Calculated properties

When TaTiCo₂ [P4/mmm] ((1+1) SL) is calculated with MS-PBEl (remark: doubtful), the mean atomic volume is 13.9 Å3/atom.
We ran DFT (r2SCAN) on TiTaV₂Ge₂ [P4mm] and found that its mean atomic volume is 15.1 Å3/atom.
When PdAgAuSe [C2/m] ((2+2) SL) is calculated with DFT-PBEsol, the mean atomic volume is 17.6 Å3/atom.
When Sc₂ZnSe [Cmcm] is calculated with DFT (r2SCAN), the mean atomic volume is 19.9 Å3/atom.
When K₂TaNbO₆ [R3m] ((1+1) SL) is calculated with DFT (r2SCAN), the mean atomic volume is 12.9 Å3/atom.
When NbWC₂ [Pmm2] ((1+1) SL) is calculated with DFT (r2SCAN), the mean atomic volume is 11.0 Å3/atom.
When YBiO₄ [C2/c] is calculated with DFT (r2SCAN), the mean atomic volume is 13.2 Å3/atom.
We ran DFT-PBEsol on Ba₂MoWO₈ [P2/c] ((2+2) SL) and found that its mean atomic volume is 16.5 Å3/atom.